ordered Ta1.5Nb1.5Ga in Pmm2, -2% uniaxial deformation along [100] by PBEsol → length of lattice vector a 4.967 Å, lattice constant b 5.208 Å, c-axis lattice parameter 5.161 Å, mass per unit volume 11.95 g/cm³, average nearest-neighbour interatomic distance 2.590 Å, shortest center-to-vertex distance in the Nb coordination polyhedron 2.463 Å
InGa4BN6 in P3m1 by GFN1-xTB (tight binding) (remark: without LO-TO splitting) → top zone-centre optical mode 966 1/cm